r2SCAN predicts that Y2ZnSi3 (Imm2) (remark: metallic, and in good metals electrons carry most of the heat) has a Pugh's ratio B/G of 1.47, a longitudinal sound velocity of 6.19 km s⁻¹, a transverse elastic wave velocity v_t of 3.70 km s⁻¹, a Debye-averaged speed of sound of 4.09 km s⁻¹, a θ_D of 456 K and a lower limit of lattice thermal conductivity of 1.1 W m-1 K-1.
r2SCAN+rVV10 gives GaInMgSe₄ (I4̄) a Pugh's ratio B/G of 1.92, a longitudinal sound velocity of 3.66 km s⁻¹, a transverse elastic wave velocity v_t of 2.03 km s⁻¹, a Debye-averaged speed of sound of 2.26 km s⁻¹, a θ_D of 226 K and a lower limit of lattice thermal conductivity of 0.49 W m-1 K-1.
r2SCAN+U gives Fe₂LiF₆ (P4₂/mnm) a Pugh's ratio B/G of 2.23, a longitudinal sound velocity of 6.02 km s⁻¹, a transverse elastic wave velocity v_t of 3.19 km s⁻¹, a Debye-averaged speed of sound of 3.56 km s⁻¹, a θ_D of 477 K and a lower limit of lattice thermal conductivity of 1.4 W m-1 K-1.
r2SCAN gives Cu(SeO2)2(AsF6)2 (C2) a Pugh's ratio B/G of 2.23, a longitudinal sound velocity of 2.83 km s⁻¹, a transverse elastic wave velocity v_t of 1.50 km s⁻¹, a Debye-averaged speed of sound of 1.67 km s⁻¹, a θ_D of 205 K and a lower limit of lattice thermal conductivity of 0.55 W m-1 K-1.
r2SCAN+rVV10 gives SrNiC (P4/nmm) (remark: metallic, and in good metals electrons carry most of the heat) a Pugh's ratio B/G of 2.20, a longitudinal sound velocity of 4.49 km s⁻¹, a transverse elastic wave velocity v_t of 2.39 km s⁻¹, a Debye-averaged speed of sound of 2.67 km s⁻¹, a θ_D of 305 K and a lower limit of lattice thermal conductivity of 0.76 W m-1 K-1.
r2SCAN predicts that PtPd₃Mg₂ (Cmmm) (remark: metallic, and in good metals electrons carry most of the heat) has a Pugh's ratio B/G of 2.75, a longitudinal sound velocity of 4.51 km s⁻¹, a transverse elastic wave velocity v_t of 2.23 km s⁻¹, a Debye-averaged speed of sound of 2.51 km s⁻¹, a θ_D of 300 K and a lower limit of lattice thermal conductivity of 0.81 W m-1 K-1.
r2SCAN+rVV10 predicts that NbCs₂SCl₅ (I4mm) has a Pugh's ratio B/G of 1.98, a longitudinal sound velocity of 2.76 km s⁻¹, a transverse elastic wave velocity v_t of 1.51 km s⁻¹, a Debye-averaged speed of sound of 1.69 km s⁻¹, a θ_D of 162 K and a lower limit of lattice thermal conductivity of 0.34 W m-1 K-1.
r2SCAN+U gives FeAlO₅P (P2₁/c) a Pugh's ratio B/G of 2.26, a longitudinal sound velocity of 6.78 km s⁻¹, a transverse elastic wave velocity v_t of 3.57 km s⁻¹, a Debye-averaged speed of sound of 4.00 km s⁻¹, a θ_D of 509 K and a lower limit of lattice thermal conductivity of 1.4 W m-1 K-1.
r2SCAN+U predicts that trivanadium heptoxide (C2/c) has a Pugh's ratio B/G of 1.66, a longitudinal sound velocity of 6.45 km s⁻¹, a transverse elastic wave velocity v_t of 3.73 km s⁻¹, a Debye-averaged speed of sound of 4.14 km s⁻¹, a θ_D of 534 K and a lower limit of lattice thermal conductivity of 1.5 W m-1 K-1.
r2SCAN gives InRh₂Hf₂ (P4/mbm) (remark: metallic, and in good metals electrons carry most of the heat) a Pugh's ratio B/G of 2.71, a longitudinal sound velocity of 4.42 km s⁻¹, a transverse elastic wave velocity v_t of 2.20 km s⁻¹, a Debye-averaged speed of sound of 2.47 km s⁻¹, a θ_D of 278 K and a lower limit of lattice thermal conductivity of 0.71 W m-1 K-1.
r2SCAN gives Pt₂Pd₅ (C2/m) (remark: metallic, and in good metals electrons carry most of the heat) a Pugh's ratio B/G of 3.48, a longitudinal sound velocity of 4.38 km s⁻¹, a transverse elastic wave velocity v_t of 2.00 km s⁻¹, a Debye-averaged speed of sound of 2.25 km s⁻¹, a θ_D of 272 K and a lower limit of lattice thermal conductivity of 0.77 W m-1 K-1.
r2SCAN predicts that TlKO₂ (R3̄m) has a Pugh's ratio B/G of 2.60, a longitudinal sound velocity of 4.21 km s⁻¹, a transverse elastic wave velocity v_t of 2.12 km s⁻¹, a Debye-averaged speed of sound of 2.38 km s⁻¹, a θ_D of 283 K and a lower limit of lattice thermal conductivity of 0.75 W m-1 K-1.
r2SCAN gives MnPd6Zn (P4/mmm) (remark: metallic, and in good metals electrons carry most of the heat) a Pugh's ratio B/G of 3.32, a longitudinal sound velocity of 4.66 km s⁻¹, a transverse elastic wave velocity v_t of 2.16 km s⁻¹, a Debye-averaged speed of sound of 2.43 km s⁻¹, a θ_D of 296 K and a lower limit of lattice thermal conductivity of 0.83 W m-1 K-1.
r2SCAN predicts that Au₃Rh₃Sc₂ (Pmmm) (remark: metallic, and in good metals electrons carry most of the heat) has a Pugh's ratio B/G of 2.38, a longitudinal sound velocity of 4.60 km s⁻¹, a transverse elastic wave velocity v_t of 2.39 km s⁻¹, a Debye-averaged speed of sound of 2.67 km s⁻¹, a θ_D of 315 K and a lower limit of lattice thermal conductivity of 0.82 W m-1 K-1.
r2SCAN gives Ga₃RuY₂ (R3̄m) (remark: metallic, and in good metals electrons carry most of the heat) a Pugh's ratio B/G of 1.81, a longitudinal sound velocity of 5.10 km s⁻¹, a transverse elastic wave velocity v_t of 2.88 km s⁻¹, a Debye-averaged speed of sound of 3.20 km s⁻¹, a θ_D of 360 K and a lower limit of lattice thermal conductivity of 0.86 W m-1 K-1.
r2SCAN+U predicts that Mo₂La₂O₇ (I4₁/a) has a Pugh's ratio B/G of 2.27, a longitudinal sound velocity of 6.71 km s⁻¹, a transverse elastic wave velocity v_t of 3.54 km s⁻¹, a Debye-averaged speed of sound of 3.95 km s⁻¹, a θ_D of 493 K and a lower limit of lattice thermal conductivity of 1.3 W m-1 K-1.
r2SCAN gives Al₂PdFe₂B₂ (Cmmm) (remark: metallic, and in good metals electrons carry most of the heat) a Pugh's ratio B/G of 1.81, a longitudinal sound velocity of 7.25 km s⁻¹, a transverse elastic wave velocity v_t of 4.09 km s⁻¹, a Debye-averaged speed of sound of 4.55 km s⁻¹, a θ_D of 617 K and a lower limit of lattice thermal conductivity of 1.8 W m-1 K-1.
r2SCAN predicts that PtNi₆Sc₁₂ (Im3̄) (remark: metallic, and in good metals electrons carry most of the heat) has a Pugh's ratio B/G of 3.87, a longitudinal sound velocity of 4.81 km s⁻¹, a transverse elastic wave velocity v_t of 2.11 km s⁻¹, a Debye-averaged speed of sound of 2.38 km s⁻¹, a θ_D of 268 K and a lower limit of lattice thermal conductivity of 0.72 W m-1 K-1.
r2SCAN+rVV10 predicts that NiCaSr (P2₁/m) (remark: metallic, and in good metals electrons carry most of the heat) has a Pugh's ratio B/G of 2.20, a longitudinal sound velocity of 3.17 km s⁻¹, a transverse elastic wave velocity v_t of 1.69 km s⁻¹, a Debye-averaged speed of sound of 1.89 km s⁻¹, a θ_D of 177 K and a lower limit of lattice thermal conductivity of 0.36 W m-1 K-1.
r2SCAN+rVV10 gives osmium trioxide difluoride (P2₁/c) a Pugh's ratio B/G of 1.39, a longitudinal sound velocity of 2.78 km s⁻¹, a transverse elastic wave velocity v_t of 1.68 km s⁻¹, a Debye-averaged speed of sound of 1.86 km s⁻¹, a θ_D of 237 K and a lower limit of lattice thermal conductivity of 0.63 W m-1 K-1.
r2SCAN gives Li2ReO3 (R-3c) a Pugh's ratio B/G of 1.55, a longitudinal sound velocity of 6.40 km s⁻¹, a transverse elastic wave velocity v_t of 3.77 km s⁻¹, a Debye-averaged speed of sound of 4.18 km s⁻¹, a θ_D of 603 K and a lower limit of lattice thermal conductivity of 1.8 W m-1 K-1.
r2SCAN predicts that Rb2ThSi3O9 (P63/m) has a Pugh's ratio B/G of 1.82, a longitudinal sound velocity of 4.73 km s⁻¹, a transverse elastic wave velocity v_t of 2.67 km s⁻¹, a Debye-averaged speed of sound of 2.97 km s⁻¹, a θ_D of 347 K and a lower limit of lattice thermal conductivity of 0.87 W m-1 K-1.
r2SCAN predicts that AgZrF6 (P-1) has a Pugh's ratio B/G of 1.16, a longitudinal sound velocity of 2.67 km s⁻¹, a transverse elastic wave velocity v_t of 1.69 km s⁻¹, a Debye-averaged speed of sound of 1.86 km s⁻¹, a θ_D of 222 K and a lower limit of lattice thermal conductivity of 0.54 W m-1 K-1.
r2SCAN gives Ag₂IrY₃ (Cmmm) (remark: metallic, and in good metals electrons carry most of the heat) a Pugh's ratio B/G of 2.69, a longitudinal sound velocity of 3.96 km s⁻¹, a transverse elastic wave velocity v_t of 1.97 km s⁻¹, a Debye-averaged speed of sound of 2.21 km s⁻¹, a θ_D of 234 K and a lower limit of lattice thermal conductivity of 0.55 W m-1 K-1.